Calculated properties

crystal & symmetry & system & functional & remark & result \\
\hline
orthorhombic Al₂VO₅ & Cmcm & (001) facet, film 14.3 angstroms in thickness & r²SCAN+D3(BJ)-ATM & doubtful & electron work function 5.72 eV \\
monoclinic SrAg₂Te₂ & C2/c & (110) facet, film 9.7 angstroms in thickness & r²SCAN+D3(BJ)-ATM & - & ionization potential (IP) 4.68 eV \\